{"compound": "amorphous InGaZnO4 with a low mass density of 4.75 g cm⁻³", "system": "O atom (bonded to 2 In and 2 Zn; 3.16 Å from the defect) at interstitial H (charge -1; as a hydroxyl; nearest metals In at 2.5 Å, Zn at 2.6 Å, In at 2.8 Å, Zn at 2.8 Å and Zn at 2.8 Å)", "method": "DFT (r2SCAN)", "remark": "not checked against measurements; a learned potential made the glass; metals trap two of the electrons, and in HSE06 such forms are almost never as stable as charge +1; includes a lasting rearrangement of the glass; without the cell's charged background, about 0.2 eV higher per unit of positive charge; with the core hole its sign may differ", "initial-state O 1s core-level binding energy shift relative to the O average in the defect-free film [eV]": 0.12, "O 1s binding energy shift without final-state effects, relative to the same atom in the absence of the defect [eV]": 0.03}